Calculated properties

[r²SCAN] Ba3TaTi2O9 (P4/mmm), biaxially strained by -2% in the (001) plane: average DOS within approximately ±0.4 eV of the Fermi level = 0.186 states/eV per atom, strain energy per atom = 13.35 meV per atom, mean biaxial stress (tension positive) = -8.155 GPa
[SCAN] Co3NiSi8 (Pm-3m): average DOS within approximately ±0.4 eV of the Fermi level = 0.275 states/eV per atom
[PW91] β-Ag2Te (P21/c) (remark: doubtful): average DOS within approximately ±0.4 eV of the Fermi level = 0.082 states/eV per atom
[GGA-PBE] ordered W0.75Mo0.25Fe2 (P3m1), biaxially strained by -1% in the (10-10) plane (remark: doubtful): average DOS within approximately ±0.4 eV of the Fermi level = 1.181 states/eV per atom, spin polarization near EF = 6.95 %, largest local magnetic moment (spin contribution) = 1.150 μ_B, strain energy per atom = 3.828 meV per atom, mean biaxial stress (tension positive) = -4.919 GPa
[WC] Hf5NbN6 (P-3m1), biaxially strained by +0.5% in the (0001) plane: average DOS within approximately ±0.4 eV of the Fermi level = 0.320 states/eV per atom
[GGA-PBEsol] HfV4C3 (P63/mmc), -2% uniaxial strain along [0001]: average DOS within approximately ±0.4 eV of the Fermi level = 0.701 states/eV per atom, strain energy per atom = 4.616 meV per atom, uniaxial stress (+ tensile, − compressive) = -6.605 GPa
[LAK] VCo2NiSi2 (P21/m), +0.5% uniaxial deformation along [001]: average DOS within approximately ±0.4 eV of the Fermi level = 0.749 states/eV per atom
[GGA-PBEsol] ordered Zr0.5Ti0.5N (P2/m), uniaxial ε_[001] = +2.4%, ε⊥ = 0: average DOS within approximately ±0.4 eV of the Fermi level = 0.386 states/eV per atom, strain energy per atom = 8.803 meV per atom, uniaxial stress (+ tensile, − compressive) = 10.92 GPa